Computed values

With DFT (PBE), we obtain for CSnZr₂ MAX phase(112̄0) surface (film thickness 8.4 Å) a density of electronic states g(E) within roughly 0.2 eV on either side of the Fermi level of 0.509 states/eV per atom.

Calculations on Bi₈O₈Se₃Te (space group C2/m, no. 12) with DFT (PBEsol) yield a modulus of rigidity (Hill average) of 36.38 GPa, a Hill Young's modulus E_H of 95.53 GPa, a maximum zone-centre phonon frequency ω_max of the modelled cell of 462.5 cm^-1, a formation energy referenced to the I4/mmm phases of Bi₂O₂Se and Bi₂O₂Te of 5.688 meV atom⁻¹, a polycrystalline Poisson's ratio ν (Hill average) of 0.313 and an aggregate compressional wave velocity V_P of 3.724 km/s.

With RPBE, we obtain for CHfN₂Ti₂(010) surface (space group Imm2, no. 44) (film thickness 8.7 Å) a density of electronic states g(E) within roughly 0.2 eV on either side of the Fermi level of 0.282 states/eV per atom.

Calculations on a neutral vacancy on the N sublattice (V(N)) (next to 1 Ga and 3 In) in ordered In₀.₅Ga₀.₅N (space group P3m1, no. 156) (36-atom supercell, referenced to the pure elements) with DFT (PBEsol) yield a defect formation enthalpy ΔH_f of 1.53 eV.

Calculations on Cd₂SeTe₂Zn(112̄0) surface (space group P3m1, no. 156) (film thickness 8.8 Å) with DFT (PBEsol) yield an ionization potential of 5.38 eV.

With r2SCAN meta-GGA, we obtain for a neutral vacancy on the Nb sublattice (V(Nb)) in C15 Cr₂Nb (space group Fd3̄m, no. 227) (24-atom supercell) (remark: doubtful) a density of electronic states g(E) within roughly 0.4 eV on either side of the Fermi level of 0.807 states/eV per atom.

With optB88-vdW, we obtain for titanium vanadium silicide (Ti₃VSi₈) (space group C222, no. 21) a density of electronic states g(E) within roughly 0.4 eV on either side of the Fermi level of 0.315 states/eV per atom.

Calculations on In substituting for Y in beta-Y2Si2O7 (space group C2/m) (1 in 8) with DFT-LDA yield a theoretical widest DOS gap near the Fermi level E_F of 3.949 eV and a theoretical gap between the highest occupied and lowest unoccupied levels of 3.949 eV.